{"formula": "ordered Rb0.5Li0.5SbSe2", "sg": "Cmcm", "xc": "r2SCAN+rVV10", "band centre from the valence band top (filled shells, Se 4p) [eV]": -2.53}
{"formula": "Ag2 Ge1 Se4 Sr1", "sg": "Pmn21", "xc": "r2SCAN+rVV10", "band centre from the valence band top (filled shells, Se 4p) [eV]": -2.86}
{"formula": "K1 Rb1 Se3 Si1", "sg": "C2/m", "xc": "r2SCAN+rVV10", "band centre from the valence band top (filled shells, Se 4p) [eV]": -1.62}
{"formula": "Ag2 La1 Sb1 Se4", "sg": "Imma", "xc": "r2SCAN+rVV10", "band centre from the valence band top (filled shells, Sb 5s) [eV]": -8.62, "electrons per atom (filled shells, Sb 5p)": 2.4, "electrons per atom (filled shells, Se 4p)": 4.6, "band centre from the valence band top (filled shells, Se 4p) [eV]": -2.91}
{"formula": "Rb2InBr5", "sg": "I4mm", "xc": "r2SCAN+rVV10", "band centre from the valence band top (filled shells, Br 4p) [eV]": -1.30}
{"formula": "Br7 Cs1 In2 Sn2", "sg": "Imm2", "xc": "r2SCAN+rVV10", "band centre from the valence band top (filled shells, Sn 5s) [eV]": -5.93, "electrons per atom (filled shells, Sn 5p)": 1.6, "electrons per atom (filled shells, Br 4p)": 5.4, "band centre from the valence band top (filled shells, Br 4p) [eV]": -3.00}
{"formula": "Al1 As1 Te1", "sg": "Pca21", "xc": "DFT-r2SCAN", "band centre from the valence band top (filled shells, Te 5s) [eV]": -11.54, "electrons per atom (filled shells, Te 5p)": 4.1, "band centre from the valence band top (filled shells, Te 5p) [eV]": -3.24}
{"formula": "K1 S4 Sb1 Sr1", "sg": "P21/m", "xc": "r2SCAN+rVV10", "band centre from the valence band top (filled shells, S 3p) [eV]": -1.56}